Simulation summary

formula, space group, theory, result, experiment
Li₃Nb₃Mo₄B₂₀, #44, DFT (r2SCAN), bulk modulus 265 GPa, -
BaTiS₃, #62, r2SCANh, formation energy -1.99 eV per atom, -
MnCoAl₂, #74, DFT (r2SCAN), largest atomic moment 3.26 μB; magnetisation 0.00 T; size of the spin polarisation at Fermi level 0.00 %; lead of parallel spins over the best other order -25.2 meV per magnetic atom, -
BiTiOsO₆, #1, hybrid DFT (HSE06), net magnetic moment 0.00 μB per atom, -
CsTi₃Bi₃(031) surface, #71, DFT (r2SCAN), work function 3.54 eV, -
LaScC₂, #12, DFT (r2SCAN), density 4.98 g/cm³; energy above competing phases 29 meV/atom; cohesive energy 6.22 eV/atom; states at Fermi level 0.43 per eV per atom, -
CoHfS₃, #123, r2SCAN+rVV10, volume 15.6 Å³ per atom, -
MnO, #194, r2SCAN+U, largest atomic moment 4.24 μB; magnetisation 0.00 T; lead of parallel spins over the best other order -89 meV per magnetic atom, "MnO (rock-salt, Fm-3m): ordered moment = 4.7 μB (for Mn)"
ZnBeSi2N4, I-4, DFT (r2SCAN), bulk modulus 224 GPa, -
BaIn2ZrSe6, C2, DFT (r2SCAN), formation energy -1.33 eV per atom, -
Fe2PdAl3, Pmmm, DFT (r2SCAN), net magnetic moment 0.00 μB per atom, -
HfMoO₅, #60, r2SCAN+rVV10, volume 11.6 Å³ per atom, -